Simulation summary

Within PBEsol, the (11-20) surface of GaAlNAs (R3m) (5.4 Å film) is found to have an electron affinity χ of 4.74 eV.
AuFeTe2 (P-3m1) was studied in PBEsol (remark: doubtful), where its D(E) averaged from about 0.2 eV below to about 0.2 eV above EF equals 0.865 states/eV per atom and its mean magnitude of the group velocity on the Fermi surface equals 2.822 10⁵ m/s.
Within WC, a Ga-for-Ge substitution (site 2 of 2) in CGe2Si5 (R3m) (1 in 8) is found to have a D(E) averaged from about 0.4 eV below to about 0.4 eV above EF of 0.132 states/eV per atom.
Within PET-OMat-S (machine-learned potential), RhPt3 (Pm-3m) is found to have a mixing enthalpy (reference states: Pt and Rh, both in space group Fm-3m) of -14.68 meV atom⁻¹.
Ag substituting for Au (6-fold site) in Cs4Au7Sn2 (R-3m) (1 in 14) was studied in PBEsol, where its length of lattice vector a equals 6.868 angstrom, its c-axis lattice parameter equals 29.28 angstrom, its avg. dopant–NN distance (6 neighbors) equals 2.772 angstrom and its change in average atomic volume equals 0.341 %.
Within LDA, a neutral Zn vacancy in ZnSe (32-atom cell) (remark: doubtful: the moment doesn't fit the electron count, so bands are partly filled on this k-mesh) is found to have a total magnetic moment per cell of 0.593 Bohr magnetons and a maximum local spin moment of 0.081 Bohr magnetons.
Within rev-vdW-DF2, a 2D slab of C (Fmmm) (2 layers) is found to have a cleavage energy of 0.41 J/m².
Within PBEsol, the (100) surface of tetragonal Fe2As (P4/nmm) (9.2 Å film) is found to have an E_vac − EF of 4.64 eV.
Within WC, TaVRu2 (P4/mmm) (remark: doubtful: it includes the strain energy of another functional's geometry) is found to have an enthalpy of formation of -0.27 eV atom⁻¹.
Within PBEsol, B1 InP(110) (3.9 Å film) is found to have a ⟨dNN⟩ of 2.530 angstrom, a geometric slab thickness excluding atomic radii of 2.171 angstrom and a minimum interatomic distance of 2.530 angstrom.
AlSc4N5(100) (I4/m) (13.9 Å film) was studied in r2SCAN, where its ionisation energy equals 3.80 eV.
Within MACE-MPA-0 (machine-learned potential), Si3CO8 (C2) is found to have a Hill shear modulus of 48.31 GPa, a VRH Young's modulus of 97.48 GPa, a maximum phonon frequency at Γ (simulation cell) of 1160 1/cm, a mixing energy relative to SiO2 and CO2 in the P41212 structure of 56.55 meV atom⁻¹, a Poisson's ratio from the Hill-averaged bulk and shear moduli of 0.009 and a speed of sound (longitudinal, polycrystalline) of 6.225 km s⁻¹.